{"formula": "RaAm(CO3)2F", "sg": "R-3m", "xc": "r2SCAN", "magnetic polarization J [T]": 0.48}